Simulation summary

compound; symmetry; system; functional; formation energy [eV/atom]
monoclinic CaNb₃O₈; Cm; -; DFT (r2SCAN); -3.0
tetragonal Fe₂PdAg; P4/mmm; -; DFT (r2SCAN); -0.1
cubic Ru₃Rh; Pm-3m; -; DFT (r2SCAN); 0.1
PdCrSe3; P21/c; -; r2SCAN+rVV10; -0.5
hexagonal LiCaSeI; P6₃mc; -; DFT (r2SCAN); -1.8
orthorhombic Ti₂VCoZnSi; Cmcm; -; DFT (r2SCAN); -0.4
CoCu; P-6m2; -; DFT (r2SCAN); 0.1
ilmenite-type ZnGeO₃; R-3; -; DFT (r2SCAN); -1.7
triclinic NiNbF₈; P1; -; r2SCAN+U+rVV10; -2.7
orthorhombic MgGeS₃; C222₁; NM calculation; r2SCAN+rVV10; -0.9
triclinic Ba₂NiPdO₅; P-1; -; r2SCAN+U; -1.9
hexagonal Ti₂Mn₃Al; P6₃/mmc; NM calculation; DFT (r2SCAN); -0.1
rhombohedral Cu₄FeAl₃O₈; R-3m; -; r2SCAN+U; -2.1
monoclinic MgCoTe₃; P2₁; -; r2SCAN+rVV10; -0.4
ZrTiVMn2Ni; Cm; -; DFT (r2SCAN); -0.2
orthorhombic MnGaB; Pnma; -; DFT (r2SCAN); 0.1